| crystal | space group | system | method | remark | result | experiment |
|---|---|---|---|---|---|---|
| wurtzite-kesterite Ag2ZnSiS4 | - | +1.5% uniaxial deformation along [001] | PBEsol | - | directionally averaged hole effective mass (harmonic mean) 0.807 m₀; strain energy Es 0.782 meV atom⁻¹; axial stress under uniaxial loading (tensile positive) 0.881 GPa | - |
| AsIn2AlO6 | R3, #146 | - | r²SCAN-L | - | directionally averaged hole effective mass (harmonic mean) 2.192 m₀ | - |
| Li2PdBr6 | R-3 | - | rev-vdW-DF2 | - | directionally averaged hole effective mass (harmonic mean) 0.944 m₀; G_Hill 9.69 GPa; Young's modulus (Voigt–Reuss–Hill average) 24.61 GPa; elastic stiffness constant C11 42.41 GPa; elastic stiffness constant C12 11.18 GPa | - |
| CsSe3 | P-1, #2 | +0.8% uniaxial deformation along [001] | PBEsol | - | directionally averaged hole effective mass (harmonic mean) 1.772 m₀ | - |
| Cs2UO4 | Cmmm | - | PBEsol | - | directionally averaged hole effective mass (harmonic mean) 2.340 m₀; G_Hill 19.91 GPa; Young's modulus (Voigt–Reuss–Hill average) 50.77 GPa; Hill-averaged Poisson ratio 0.275; speed of sound (longitudinal, polycrystalline) 3.530 km/s | - |
| NaMgAsO4 | I-4, #82 | - | TM | doubtful | directionally averaged hole effective mass (harmonic mean) 5.306 m₀ | - |
| carbon disulfide (CS2) | P42/mnm, #136 | - | HSE06+D3 | doubtful | directionally averaged hole effective mass (harmonic mean) 1.119 m₀ | - |
| alpha-SnSe | Pnma | +2.25% shear strain between [010] and [001] | r²SCAN+rVV10 | - | directionally averaged hole effective mass (harmonic mean) 0.314 m₀; strain energy Es 1.487 meV atom⁻¹; shearing stress (τ) 0.773 GPa | unstrained SnSe (orthorhombic, distorted NaCl, Pnma): hole mass 0.15 m_e |